Computed values

* protoenstatite (MgSiO3): a fit to the RPA's screening (on r2SCAN's bands) screening parameter 1.43 Å⁻¹
* Si2ON2 (Cmc2_1, #36): r2SCAN+rVV10 total magnetic moment per atom 0.00 μ_B/atom
* Sr3GaGe3 (C2/m, #12), (2 0 -1) face: r2SCAN meta-GGA (remark: on (20−1), O next to Sr, H to Ge and Sr) r²SCAN barrier height ΔE‡ for dissociating adsorbed H2O 0.24 eV, r2SCAN energy of H2O fragments coadsorbed on neighboring sites -1.34 eV, E_TS for H2O dissociation in r2SCAN -0.562 eV
* LaRu3B2 (P6/mmm, #191): r2SCAN meta-GGA density ρ 9.46 g/cm3, energy relative to competing phases 50 meV/atom, cohesive energy (E_coh) 6.31 eV/atom, DOS(E_F) 0.62 per eV per atom
* Co2VSe3 (P21/m): r2SCAN meta-GGA (remark: the magnetic order is undecided) highest magnetic moment on any atom 2.12 Bohr magnetons, saturation magnetization 0.00 T, magnitude of the spin polarisation P at the Fermi energy 0.00 %
* Ca6PbO8 (Fm-3m): HSE06 hybrid DFT calculated band gap E_g 3.35 eV
* HfNiAl (P-62m, #189), (20-21) face, NSP calculation: r2SCAN meta-GGA surface energy 2.24 J m⁻²
* NaSi2N3 (Cmc21), O on N's site: the study of a defect in HSE06 (on r2SCAN's structures) HSE06 acceptor ionisation energy of the defect, measured from the top of the valence band 4.67 eV, deepest defect level from the nearest band edge (HSE06) 1.08 eV, HSE06 donor transition level of the dopant below the conduction-band minimum 1.08 eV
* NaGeTe2 (P-1, #2), (1 0 0) face: r2SCAN+rVV10 ionization potential (IP) 4.00 eV
* Cu2Ga2SeS3 (C2), (11-1) surface: r2SCAN+rVV10 surface energy 0.66 J m⁻²
* Ti2V2C3 (C2/m, #12), (2 0 1) face: DFT (PBEsol) surface energy 2.66 J m⁻²
* AgSbTeO6 (Imma, #74): r2SCAN meta-GGA formation energy from the elements -1.06 eV/atom
* powellite (CaMoO4), (0 0 1) face: r2SCAN meta-GGA semilocal electron affinity χ = E_vac − E_C 3.81 eV, ionization potential (semilocal DFT) 7.79 eV
* Mn2FeAl3 (C2/m, #12), NSP calculation: r2SCAN meta-GGA density ρ 5.65 g/cm3, cohesive energy (E_coh) 3.61 eV/atom, DOS(E_F) 0.609 per eV per atom
* Ag2HgI2 (R-3m, #166), (0001) face: r2SCAN+rVV10 ionization potential (semilocal DFT) 6.29 eV, semilocal electron affinity χ = E_vac − E_C 4.94 eV
* rutile TiO2 (P42/mnm): DD-r2SCANH calculated band gap E_g 3.52 eV [measured: band gap = 3.09 eV (rutile, catalyst powder, 3 m2/g)]